With DFT (r2SCAN), we obtain for C_S (site 1 of 3) in wurtz-stannite GaCd₂AgS₄ (1 out of 16) (remark: doubtful) a largest local magnetic moment (spin contribution) of 0.859 μ_B.

Calculations on ordered Hf₀.₂₅Zr₀.₂₅Ti₁.₅Ge in Amm2 with PET-OMAD-S (machine-learned potential) yield a modulus of rigidity (Hill average) of 56.84 GPa, an E_VRH of 147.9 GPa, a Γ-point frequency of the computational cell's topmost phonon branch of 320.7 cm^-1, a ΔH_mix relative to ZrTi₃Ge₂ (I4mm) and HfTi₃Ge₂ (I4mm) of 0.083 meV atom⁻¹, a ν (Hill average) of 0.301 and an aggregate compressional wave velocity VP of 5.326 km/s.